Simulation summary

DD-PBE0 on HSE06 geometries predicts that the vacancy–iron complex (V_Ga–Fe_Ga) in wurtzite gallium mononitride [#186] (charge -2, spin 3, about C1 symmetry, nucleus: Ga with 4 N at 1.93 to 1.95 Å, 3.21 Å from the atom with the most spin) has a C_Q(⁶⁹Ga) of -4.04 MHz and a net unpaired spin inside the atomic Voronoi polyhedron of 0.009 electrons.
PBEsol on HSE06 geometries predicts that Li on Zn's site in InGaZnO4 [P2/m] (Ga and Zn ordered in rows, charge 0, spin 1/2, about C1 symmetry, nucleus: Ga with 4 O at 1.84 to 1.87 Å, 2.66 Å from the atom with the most spin) has a C_Q(⁶⁹Ga) of 10.4 MHz and a net unpaired spin inside the atomic Voronoi polyhedron of -0.002 electrons.
PBEsol on HSE06 geometries gives C on O's site next to a vacancy of O in beta-Ga2O3 [C2/m] (charge +1, spin 1/2, on the O site with 3 Ga at a mean 1.91 Å and the O site with 4 Ga at a mean 2.01 Å, about Cs symmetry, nucleus: Ga with 4 O at 1.84 to 1.88 Å, 3.17 Å from the atom with the most spin) (remark: this charge is never the stable one) a C_Q(⁶⁹Ga) of 19.7 MHz and a net unpaired spin inside the atomic Voronoi polyhedron of 0.004 electrons.